Q: What does r²SCAN+rVV10 give for an individual silver atom adsorbed on the (111) surface of aluminum under an equibiaxial compressive strain of 1.5%?
A: The distance to the nearest Al atom (at its lowest site) is 2.59 Å, the height above the clean surface's outermost atom (at its lowest site) is 1.95 Å, the magnitude of its Hirshfeld spin moment (at its lowest site) is 0.00 μB and the energy in the hcp hollow less that in the fcc hollow is 0.012 eV.